| formula | system | method | remark | quadrupole coupling C_Q of ¹⁷O [MHz] |
|---|---|---|---|---|
| a-InGaZnO4 (low density, 4.75 g/cc) | O atom (bonded to 1 In, 1 Ga and 1 Zn; 3.86 Å from the defect) at an O vacancy (charge +2; the missing O was bonded to 1 In and 2 Ga; nearest metals Ga at 1.9 Å, Ga at 2.0 Å, In at 2.4 Å, Ga at 3.3 Å and Ga at 3.5 Å) | HSE06 on r²SCAN geometries | such values missed their lab check; a learned potential made the glass | 4.33 |